Simulation summary

crystal	theory	remark	result
gas-phase reaction BiH2(NMe2) → BiH + HNMe2	ωB97M(2)//PBE0-D3(BJ)	not checked against measurements; spin-orbit coupling is treated only roughly	reaction enthalpy at 298 K -16.8 kJ/mol
SiHI$_2$ + CH$_4$ abstraction channel of the gas-phase SiH$_2$I$_2$ + CH$_3$ reaction	r2SCAN-D4//ωB97X-D3(BJ)	-	reaction enthalpy at 298 K -75.4 kJ/mol
RuCl4 + AlH3 → RuHCl3 + AlH2Cl (gas-phase ligand exchange)	CCSD(T)//ωB97X-D3(BJ)	not checked against measurements; a ground state's spin is unsure	reaction enthalpy at 298 K -156.0 kJ/mol
gas-phase reaction CH3CH(CH3)CH(CH3)CH3 → CH3CH(CH3)CHCH3 + CH3	CCSD(T)//PBE0-D3(BJ)	not checked against measurements	reaction enthalpy at 298 K 361.8 kJ/mol
gas-phase reaction SiMe3(NEt2) + NH3 → SiMe2(NH2)(NEt2) + CH4	CCSD(T)//PBE0-D3(BJ)	-	reaction enthalpy at 298 K -67.2 kJ/mol
gas-phase reaction GeH3(iBu) → GeH4 + Me2C=CH2	r2SCAN-D4//PBE0-D3(BJ)	not checked against measurements	reaction enthalpy at 298 K 88.1 kJ/mol
the gas-phase protolysis Pt(CH2CHCH2)2 + CH3OH → Pt(CH2CHCH2)(CH3O) + CH3CHCH2	ωB97M-V//ωB97X-D3(BJ)	this method missed its lab check on transition metals' reaction enthalpies	reaction enthalpy at 298 K 74.0 kJ/mol; Gibbs energy of reaction at 100 °C and 1 bar 58.3 kJ/mol; Gibbs energy of reaction at 200 °C and 1 bar 55.0 kJ/mol; Gibbs energy of reaction at 300 °C and 1 bar 51.9 kJ/mol; Gibbs energy of reaction at 400 °C and 1 bar 49.0 kJ/mol
gas-phase oxidative addition of H$_2$ to RhH(CO)$_3$ to form RhH$_3$(CO)$_3$	ωB97M-V//ωB97X-D3(BJ)	this method missed its lab check on transition metals' reaction enthalpies	reaction enthalpy at 298 K -21.9 kJ/mol; Gibbs energy of reaction at 100 °C and 1 bar 26.4 kJ/mol; Gibbs energy of reaction at 200 °C and 1 bar 39.7 kJ/mol; Gibbs energy of reaction at 300 °C and 1 bar 53.1 kJ/mol; Gibbs energy of reaction at 400 °C and 1 bar 66.5 kJ/mol